First-principles data

Q: What does LAK on r2SCAN geometries give for a Zn atom (bonded to 4 O; to 5 O without the defect; 3.76 Å from the defect) at an O vacancy holding one H (charge -1; as H on metal; the missing O was bonded to 1 Ga and 3 Zn; nearest metals Zn at 1.3 Å, Ga at 1.7 Å, Zn at 2.0 Å, Zn at 2.1 Å and Zn at 3.2 Å) in amorphous Ga-Zn-O with Ga:Zn = 1:2 (remark: such values missed their lab check; a learned potential made the glass; it may ionize in a larger cell; metals trap two of the electrons, and in HSE06 such forms are almost never as stable as charge +1)?
A: The ⁶⁷Zn quadrupolar coupling constant C_Q is -33.3 MHz.

Q: What does r2SCAN+rVV10 give for a freestanding (110)-oriented rutile TiO₂ (P42/mnm) film 6 cation layers thick (2×1 cell, bare, doped with 2 Gd for Ti and 1 O vacancy per 38 Å² cell, dopants in the second cation layer) (remark: not checked against measurements)?
A: The solution energy (taking up bixbyite Gd2O3 and giving off rutile TiO2) is 0.586 eV per Gd and the change in vacuum-level discontinuity on dopant incorporation (surface near the dopants minus remote surface) is 0.28 eV.